Computed values

crystal & space group & case & functional & remark & result \\
\hline
Zn$_2$CuSr$_2$Sb$_3$ & P6$_3$/mmc & Mg substitutional on Cu, 1-in-6 replacement & DFT (r2SCAN) & - & substitutional energy 0.46 eV \\
Ba4Zn2In & R-3m & - & PET-OMAD-S (machine-learned potential) & - & average volume per atom 38.2 Å3/atom \\
CaPS3 & - & Ge substituting for P in a sheet, 1 in 6 & DFT-PBEsol & - & net spin magnetisation per cell 1 Bohr magnetons \\
TaWGe2Si2 & P4/mmm & - & SevenNet-l3i5 (machine-learned potential) & - & minimum optical phonon frequency ω$_{min}$ at the Γ point (imaginary modes negative) 97.93 1/cm \\
Zn$_3$Au$_2$ & P$\bar{3}$m1 & - & GAM & - & near-Fermi-level density of states (DOS, window half-width ≈ 0.2 eV) 0.316 states/eV per atom \\
Sn$_3$Pd$_4$Sr$_2$As & P$\bar{4}$m2 & Ni substitutional on Pd (site 3 of 3), 1-in-16 replacement & r²SCAN+rVV10 & doubtful: it includes the strain energy of another functional's geometry & substitutional energy 0.59 eV \\
Al$_2$Ga$_3$N$_2$P$_3$ & Cm & (010)-oriented surface, slab thickness = 3.6 Å & HISS & doubtful: it includes the strain energy of another functional's geometry & specific surface energy 0.69 J m-2 \\
BaTl2Cr2O8 & R-3m & neutral Ba interstitial, 26-atom cell & hybrid DFT (HSE06) & doubtful & calculated maximum gap around the Fermi energy 1.625 eV \\
GaCu$_2$Nb & P4/mmm & - & BEEF-vdW & - & average volume per atom 14.5 Å3/atom \\
Ga$_4$Mn$_3$ & R$\bar{3}$m & (10$\bar{1}$1)-oriented surface, slab thickness = 3.5 Å & HISS & doubtful: it includes the strain energy of another functional's geometry & specific surface energy 0.76 J m-2 \\
Al$_2$Mo$_3$Ti$_3$ & R32 & (10$\bar{1}$0)-oriented surface, slab thickness = 6.1 Å & hybrid DFT (HSE06) & - & near-Fermi-level density of states (DOS, window half-width ≈ 0.2 eV) 0.603 states/eV per atom \\
CaLiN & P4$_2$/mmc & neutral Ca-site vacancy, 24-atom cell, chemical potentials of the pure elements & DFT-PBEsol & - & energy of formation 5.35 eV \\